Compound & Space group & System & Functional & Remark & Result \\
\hline
monoclinic Si3GeO8 & C2 & - & HSE06 & - & computed E_gap 6.58 eV \\
monoclinic Cd8S5Se3 & Pm & - & LDA & - & shortest Se–neighbor distance in the first coordination shell 2.586 Å; longest Se–neighbour distance in the first coordination sphere 2.613 Å \\
HfPtSSe3 & - & sheet & HSE06@PBE & doubtful & electron affinity 4.60 eV \\
orthorhombic PdPtSn8 & C222 & - & LAK & - & computed E_gap 0.00 eV \\
layered Li2MnO3 & C2/m & at 12 GPa & r2SCAN & - & magnetic moment 0.00 μB per atom \\
TiSn2S6 & P-3m1 & - & HSE06 & - & computed E_gap 1.18 eV \\
monoclinic BiMnS3 & C2/m & under biaxial strain of +0.75% in the (010) plane & LDA & - & maximum atom-resolved spin moment 2.922 μB \\
TiWCu2 & Pmm2 & - & PBE & - & mean density of states in a window of roughly ±0.2 eV centred on E_F 0.806 states/eV per atom; mean Fermi speed 3.733 10⁵ m/s \\
Co2NiCu & Pmm2 & -1.2% biaxial strain in the (001) plane & MACE-MPA-0 (machine-learned potential) & - & strain energy 3.221 meV atom⁻¹; mean in-plane stress σ_∥ (positive = tensile) -3.957 GPa \\
monoclinic SnMgSiGeN4 & Cm & +2% biaxial (001) strain at constant perpendicular cell length & r2SCAN & doubtful & hole eff. mass (directional harmonic avg.) 0.683 m₀ \\
monoclinic YSc4InN6 & C2/m & - & PET-OMAD-S (machine-learned potential) & - & Voigt–Reuss–Hill shear modulus 123.8 GPa; VRH Young's modulus 304.3 GPa; Voigt-Reuss-Hill Poisson ratio ν_VRH 0.229; v_L (polycrystal) 8.049 km s⁻¹; polycrystalline transverse sound velocity 4.775 km s⁻¹; elastic Debye temperature θ_D 689.4 K \\
SnV4O12 & C2 & - & PBE+U & - & maximum atom-resolved spin moment 0.000 μB \\